Computed values

GaN [P42/mnm], at 8 GPa
functional: hybrid DFT (HSE06)
computed band gap: 3.46 eV
experiment: GaN (hexagonal, P63mc) at ambient pressure: band gap = 3.44 eV (298 K)

In₃AlP₂As₂ [Pmm2, orthorhombic]
functional: hybrid DFT (HSE06)
computed band gap: 1.27 eV

TaW3 [Immm]
functional: hybrid DFT (HSE06)
computed band gap: 0.00 eV

Bi₂Sb₄As₃Se₃ [P1̄, triclinic]
functional: BEEF-vdW
computed band gap: 0.00 eV

Sc₂S₃ [R3̄c, rhombohedral], (112̄0) in-plane biaxial strain of +1.6%, no out-of-plane cell relaxation
functional: DFT (r2SCAN)
computed band gap: 1.92 eV
experiment: unstrained Sc2S3 (Fddd): band gap = 2.8 eV

Cs3Li3P2 [R-3m], on the lattice of Cs3Li3As2
functional: DD-r2SCANH
computed band gap: 2.37 eV

RbKAu₂C₄ [I4/mmm, tetragonal]
functional: DD-r2SCANH
computed band gap: 3.78 eV

zircon-type LuVO4 [I41/amd], +2% uniaxial strain along [110]
functional: hybrid DFT (HSE06)
computed band gap: 4.48 eV
experiment: unstrained LuVO4 (I41/amd): band gap = 3.8 eV (single crystal)